DFT results

With ωB97M-V/C-PCM//B3LYP-D4, we obtain for the aqueous cleavage of the Al-O bond of Al(OH)2(H2O)-OSi(OH)3 (a cluster model of a silicate of Al) by NH2OH (by its O) (3 additional explicit waters, etchant concentration 1 mol/L, via initial coordination of the entering group to the metal) (remark: this method missed its lab check; includes the metal's uptake of water; the metal may hold too few waters; forms with a further bridge, which can be much lower, were left out) a free energy of the product complex with respect to the isolated reactants at 25 °C of -9.1 kJ mol⁻¹.

Calculations on the reaction of SiF3-NHSiH3 (Si3N4 cluster model) with two HF in water to break the Si–N bond (3 additional explicit water molecules, 1 M preassociated etchant, associative pathway) with LC-ωPBE-D3(BJ)/SMD//B3LYP-D4 (remark: this method missed its lab check) yield a free energy of the product complex with respect to the isolated reactants at 25 °C of -67.4 kJ mol⁻¹.

With r2SCAN-D4/SMD//B3LYP-D4, we obtain for Si–N bond cleavage by aqueous OH⁻ in the silicon nitride cluster model Si(NH2)2(OH)-NH2 (3 additional explicit H₂O, etchant at 1 mol L⁻¹, associative reaction path) (remark: this method missed its lab check) a free energy of the product complex with respect to the isolated reactants at 25 °C of -51.1 kJ mol⁻¹.

With LC-ωPBE-D3(BJ)/SMD//B3LYP-D4, we obtain for HF2⁻-induced Si–Si cleavage of SiH2(OH)-SiH(SiH3)2 in water (cluster model for Si) (3 additional explicit H₂O, etchant at 1 mol L⁻¹, associative reaction path) (remark: this method missed its lab check) a free energy of the product complex with respect to the isolated reactants at 25 °C of -83.8 kJ mol⁻¹.

With r2SCAN-D4/SMD//B3LYP-D4, we obtain for the breaking of the Si-O bond in a cluster model of SiO2, SiF3-OSi(OH)F2, on reaction with HF2⁻ in the aqueous phase (3 additional explicit H₂O, etchant at 1 mol L⁻¹, associative reaction path) (remark: this method missed its lab check) a free energy of the product complex with respect to the isolated reactants at 25 °C of -68.0 kJ mol⁻¹.

With r2SCAN-D4/SMD//B3LYP-D4, we obtain for the aqueous cleavage of the Si-O bond of SiF3-OPO(OH)2 (a cluster model of phosphosilicate glass) by HF with H3O⁺ (3 further explicit waters, etchant at 1 mol/L, its parts already together, associative path) (remark: this method missed its lab check) a free energy of the product complex with respect to the isolated reactants at 25 °C of -20.5 kJ mol⁻¹.

Calculations on the etch reaction of SiH(SiH3)2-SiH3 with NH4⁺/F⁻ (silicon cluster model, Si-Si bond breaking, aqueous) (3 additional explicit water molecules, 1 M preassociated etchant, associative pathway) with r2SCAN-D4/SMD//B3LYP-D4 (remark: this method missed its lab check) yield a free energy of the product complex with respect to the isolated reactants at 25 °C of -1.6 kJ mol⁻¹.

With PBE0-D3(BJ)/SMD//B3LYP-D4, we obtain for Si–N bond cleavage by aqueous HF2⁻ in the silicon nitride cluster model Si(NHSiH3)2(OH)-NHSiH3 (3 additional explicit H₂O, etchant at 1 mol L⁻¹, associative reaction path) (remark: this method missed its lab check) a free energy of the product complex with respect to the isolated reactants at 25 °C of -24.9 kJ mol⁻¹.

Calculations on the aqueous cleavage of the Si-O bond of Si(OH)3-OSi(OH)3 (a cluster model of SiO2) by water (helped by NH4⁺) (3 additional explicit H₂O, etchant at 1 mol L⁻¹, associative reaction path) with ωB97M-V/C-PCM//B3LYP-D4 (remark: this method missed its lab check) yield a free energy of the product complex with respect to the isolated reactants at 25 °C of 27.6 kJ mol⁻¹.

Calculations on the aqueous cleavage of the Si-O bond of Si(OH)2-O in the ring Si(OH)2O(SiH2O)4 (a cluster model of SiO2) by acid hydrolysis with H3O⁺ (3 further explicit waters, etchant at 1 mol/L, associative path) with r2SCAN-D4/SMD//B3LYP-D4 (remark: this method missed its lab check; probably too high, as the hydronium must stay beside the bond) yield a free energy of the product complex with respect to the isolated reactants at 25 °C of 46.7 kJ mol⁻¹.

Calculations on the aqueous cleavage of the Si-C bond of SiF3-CH3 (a cluster model of a low-k organosilicate) by acid hydrolysis with H3O⁺ (1 further explicit water, etchant at 1 mol/L, associative path) with ωB97M-V/C-PCM//B3LYP-D4 (remark: this method missed its lab check; a structure keeps a stray imaginary mode; with so few waters the separated reactants lie too high, so the etchant seems too reactive) yield a free energy of the product complex with respect to the isolated reactants at 25 °C of -3.1 kJ mol⁻¹.

Calculations on the aqueous cleavage of the Si-O bond of Si(OH)2-O in the ring Si(OH)2O(SiH2O)4 (a cluster model of SiO2) by HF2⁻ (3 additional explicit H₂O, etchant at 1 mol L⁻¹, associative reaction path) with PBE0-D3(BJ)/SMD//B3LYP-D4 (remark: this method missed its lab check) yield a free energy of the product complex with respect to the isolated reactants at 25 °C of 5.8 kJ mol⁻¹.

With ωB97M-V/C-PCM//B3LYP-D4, we obtain for the aqueous oxidation of the Ge-Ge bond of GeF3-GeH3 (a cluster model of germanium) by peracetic acid (3 further explicit waters, etchant at 1 mol/L, multistep oxidation) (remark: this method missed its lab check) a free energy of the product complex with respect to the isolated reactants at 25 °C of -367.2 kJ mol⁻¹.

Calculations on the cleavage of the Si–Sn bond by HF in water for the Si(OH)3-SnH3 cluster model of SiGeSn (3 additional explicit H₂O, etchant at 1 mol L⁻¹, associative reaction path) with ωB97M-V/C-PCM//B3LYP-D4 (remark: this method missed its lab check) yield a free energy of the product complex with respect to the isolated reactants at 25 °C of -85.3 kJ mol⁻¹.

With LC-ωPBE-D3(BJ)/SMD//B3LYP-D4, we obtain for F⁻ attack on a Ge(SiH3)(OH)2-SiH3 cluster representing SiGe with Ge–Si bond rupture in aqueous medium (no further explicit waters, etchant at 1 mol/L, associative path) (remark: this method missed its lab check; with so few waters the separated reactants lie too high, so the etchant seems too reactive) a free energy of the product complex with respect to the isolated reactants at 25 °C of -20.2 kJ mol⁻¹.

With PBE0-D3(BJ)/SMD//B3LYP-D4, we obtain for the breaking of the Ge-O bond in a cluster model of GeO2, Ge(OH)3-OGe(OH)3, on reaction with HF2⁻ in the aqueous phase (3 additional explicit H₂O, etchant at 1 mol L⁻¹, associative reaction path) (remark: this method missed its lab check) a free energy of the product complex with respect to the isolated reactants at 25 °C of 3.8 kJ mol⁻¹.